Calculations on TiNbPd₈ [P4/m] with r2SCAN meta-GGA yield a V/N of 15 Å^3/atom.